Computed values

| Crystal | Symmetry | System | Theory | Remark | Result |
|---|---|---|---|---|---|
| Ni2AgCuIn8 | P422 | (110) surface, 9.3 Å film | HSE06 | - | work function 4.46 eV |
| SrAu4ZnIn | - | (100) film, about 7 Å thick, with Ag for the outermost Au | GAM | - | work function 3.86 eV |
| ScNbGe | I4/mmm | - | PBEsol+DMFT | - | largest lasting moment of a d shell in the paramagnet 0.106 μB; largest instantaneous moment of a d shell 1.726 μB; mass enhancement of the quasiparticles 1.046 |
| Fe2CoNi(11-20) surface | R3m | slab thickness = 6.2 Å | HSE06 | doubtful: it includes the strain energy of another functional's geometry | surface energy 1.70 J/m2 |
| Ca5Au2 | P-1 | Hf substitutional on Ca (Hf(Ca)) (3-fold site), site fraction 1/20 | rMS-RPBEl | - | density of states within about 0.4 eV of the Fermi level 0.834 states/eV per atom |
| Ba2PtGa | R3m | neutral Pt vacancy, 28-atom cell | r2SCAN | - | density of states within about 0.4 eV of the Fermi level 0.893 states/eV per atom |
| CrGe2(001) surface | Pnma | slab thickness = 8.2 Å | HSE06 | - | density of states within about 0.2 eV of the Fermi level 0.320 states/eV per atom; spin polarisation near the Fermi level 10.75 %; largest spin moment on one atom 3.533 μB |
| MgV2ZrO6 | R3 | neutral F interstitial (F(i)), calculated in a cell of 40 atoms | HSE06 | doubtful: the result may owe much to the strain of another method's geometry | calculated widest gap near the Fermi level 1.021 eV; calculated gap between filled and empty levels 0.691 eV |
| Sr2Pd2Au2As2BiSb | Imma | - | PBEsol | - | formation energy -0.61 eV/atom |
| Au3InAl(100) surface | P2_1/m | slab thickness = 10.8 Å | PET-OMAD-S (machine-learned potential) | doubtful: the cells may differ in a second way, such as a distortion that only some of them made, so their differences needn't come from the stated change | surface energy 0.69 J/m2 |
| Cu11Ga3 | Pm | Cd substitutional on Ga (Cd(Ga)) (site 1 of 2), site fraction 1/6 | HSEsol | - | density of states within about 0.4 eV of the Fermi level 0.233 states/eV per atom |
| RuRh4Pt4(100) surface | I4/mmm | slab thickness = 12.2 Å | PBEsol | - | density of states within about 0.2 eV of the Fermi level 1.528 states/eV per atom |
| Hf3Pb | Pm-3m | - | r2SCAN | - | density of states within about 0.4 eV of the Fermi level 0.933 states/eV per atom; shear modulus (Hill average) 49.31 GPa; Young's modulus (Hill average) 128.8 GPa; elastic constant C11 141.2 GPa; elastic constant C12 95.33 GPa; elastic constant C44 81.84 GPa |
| Cu2RhSe4 | P2/m | neutral vacant Se site (Vac(Se)) (next to 2 Cu and 2 Rh), calculated in a cell of 28 atoms | HISS | - | density of states within about 0.4 eV of the Fermi level 0.304 states/eV per atom |
| LaCr2P2(101) surface | I4/mmm | slab thickness = 10.7 Å | rev-vdW-DF2 | doubtful | work function 4.52 eV |
| Pb4SeTe3 | Pmmm | neutral Pb vacancy (site 1 of 3), 32-atom cell, from the pure elements | r2SCAN | doubtful | formation energy 2.37 eV |
| B2NP | Pmn21 | (100) surface, 7.2 Å film | PBEsol | - | ionization potential 5.73 eV |
| SnMoSe3Te | P3m1 | - | rVV10 | - | density of states within about 0.4 eV of the Fermi level 0.324 states/eV per atom |
| GaAlN2 | - | (010) thin film, thickness ≈ 8 Å | PBEsol | - | electron affinity 3.13 eV |
| LiFeW2O8 | C2/c | Ti substituting for Fe, 1 in 4 | r2SCAN | not the ground state | net spin moment of the cell 14 μB; largest spin moment on one atom 3.897 μB |
| AgRu(11-20) surface | R-3m | slab thickness = 8.1 Å | r2SCAN | - | density of states within about 0.2 eV of the Fermi level 1.240 states/eV per atom |
| Ga7Al3(100) surface | C2/m | slab thickness = 7.4 Å | HSE12s | - | calculated band gap 0.00 eV |
| Y3SnTe2 | C2/c | I substituting for Te (site 2 of 2), 1 in 12 | LDA | - | density of states within about 0.4 eV of the Fermi level 0.383 states/eV per atom |
| MgYCu4 | F-43m | - | LDA | doubtful: it includes the strain energy of another functional's geometry | formation energy -0.23 eV/atom |